DFT results

[r2SCAN+rVV10] ZrO2 in the polar orthorhombic Pca2₁ phase with Y on 12.5% of the cation sublattice, layered by filling adjacent cation planes ⊥ b in turn, and charge-compensating vacancies on 3.12% of O sites, stress-free, Zr28Y4O62 cell, single domain, axis 1 the long one and 3 along the polarization as counted from fluorite (remark: the polar phase is strongly distorted; functionals disagree widely): e33 (clamped-ion) = 0.44 C/m2, piezoelectric tensor component e33, internal-displacement contribution = -0.84 C/m2
[r2SCAN+rVV10] EtSH adsorbed on Si(100)-(2×1), with one NH2 and one H on each dimer, and every NH2 on the same side of the row, coverage 0.85 per nm², intact (remark: not checked against measurements): adsorption energy, negative when adsorption is favourable = -0.40 eV
[r2SCAN-D4//ωB97X-D3(BJ)] gas-phase dissociation Te(vinyl)Cl → TeCl + C2H3 (remark: not checked against measurements): bond dissociation energy (BDE) at 0 K = 2.45 eV
[RPBE on rescaled rev-vdW-DF2 geometries] Cu substituting for one Si atom in the top layer of the Co/Si-terminated CoSi(100) surface (remark: the same calculation in rev-vdW-DF2 missed its lab check on pure metals; the clean slab may be magnetic): E_f(Cu_Si) with respect to solid Cu and Si = 1.56 eV
[r2SCAN+rVV10] N substituting for O at the 180° domain wall on (010) in ferroelectric orthorhombic (Pca2_1) Hf0.5Zr0.5O2, with the tetragonal pattern reversed and the polar layers in register, which is locally Pbca, cations ordered in planes that alternate along c, at +1% biaxial strain across the polar axis, charge -1, defect at (0.25, 0.25, 0.25) of the non-polar parent's cell, 4-fold O site, one defect per 53 Å² of wall: minimum N bond length at the lowest-energy domain-wall site = 2.11 angstrom, AIM charge of N (Bader partitioning) at its optimal site at the domain wall = -1.70 e, shortest N bond length in the preferred domain = 2.10 angstrom, QB(N), lower-energy domain = -1.70 e
[HSE] alpha-aluminum oxide, point defect Pb(Al): nearest-neighbour Pb–O distance, charge state +1 = 2.01 angstrom, Δr(Pb) from the lattice site, q = +1 = 0.16 angstrom, nearest-neighbour Pb–O distance, charge state 0 = 2.09 angstrom, Δr(Pb) from the lattice site, q = 0 = 0.34 angstrom, nearest-neighbour Pb–O distance, charge state -1 = 2.17 angstrom, Δr(Pb) from the lattice site, q = -1 = 0.47 angstrom
[r2SCAN+rVV10] antipolar Pbca-ZrO2 with 6.25% of the host cations replaced by titanium, clamped to the polar phase's (001) plane at 0% biaxial strain, in its own lowest orientation, one quasi-random Zr30Ti2O64 cell: ECN(Ti) = 6.4, average first-shell bond length of Ti = 2.045 angstrom, ECN(Zr) = 6.8, average first-shell bond length of Zr = 2.147 angstrom, ECN(O) = 3.4, average first-shell bond length of O = 2.136 angstrom
[r²SCAN] zinc-blende InAs [F-43m], P on As's site, neutral: shortest P–In distance around P (×4) = 2.60 angstrom
[scalar-relativistic MP2] two-atom system of uncharged F and Sc in free space, lowest electronic state found, relative to the separate atoms (remark: not checked against measurements): pair potential V(r) at r = 1.5 Å = -4.710 eV
[transition-state theory on HSE06-D3(BJ)//r2SCAN+rVV10] amorphous Si3N4 with 4.3 NH2 and 4.3 NH per nm², reaction N-H* + Ru(EtCp)(dmpd) → N-Ru(EtCp)* + Hdmpd (Ru(EtCp)(dmpd) = (2,4-dimethylpentadienyl)(ethylcyclopentadienyl)ruthenium) at a full inhibitor layer of acetylacetone (enol) (bound by Hacac + NH2* → C5H7O2* + NH3; 3.4 per nm²), less one molecule per cell,, 1.16 nm² cell, gas at 10 Pa (remark: not checked against measurements; a higher saddle may lie on the way; crowded by its periodic images; from a constrained structure, not a true saddle; its edge-sharing tetrahedra may be unusually reactive; one patch of a glass that a learned potential made; the constraint may raise the top; the slab has a lower form; with estimated vibrations): Arrhenius activation energy referenced to the adsorbed state at 250 °C = 3.19 eV, log10 of the rate constant from the adsorbed state in s⁻¹ at 250 °C = -16.5
[r2SCAN+rVV10] t-phase Hf0.5Zr0.5O2 (P42/nmc) with 12.5% La (cation-site basis) and 3.12% compensating O vacancies (O-site basis), clamped to the polar phase's (111) plane at -2% biaxial strain, in its own lowest orientation, one quasi-random Hf14Zr14La4O62 cell (remark: not checked against measurements; the tetragonal cell is distorted, and is tetragonal only on average): orientationally averaged ε∞ = 4.84
[HSE] oxygen vacancy in TiN(001)/a-Al2O3/TiN(001) stack with 5.2 extra O atoms per nm², 7.6 Å from the electrode's outer plane at interface 1, in the amorphous Al2O3, at a site bonded to 3 Al, 8.6×10¹³ per cm² (remark: one site in one model; includes another atom's leaving its site): charge state at the electrode Fermi level = 2 e, number of electrons transferred from the defect to the electrode (Bader) = 0.79, minimum Al–Al separation across the vacancy = 5.32 angstrom